Computed values

At the GGA-PBE level, a (010) slab of ordered CdSe0.2Te0.8 (space group R3m) (4.6 Å thick film) shows an electron affinity of 3.56 eV.